Formula	Space group	System	Theory	Remark	ΔE_sub [eV]
LiNbO3-type ZnGeO₃	R3c	substitutional Cd impurity at the Zn site, 1 in 8	AM05	doubtful: it includes the strain energy of another functional's geometry	1.2
D011 Al₃Ni	-	substitutional Pb impurity at the Al site (3-fold site), 1 in 24	DFT (r2SCAN)	-	2.2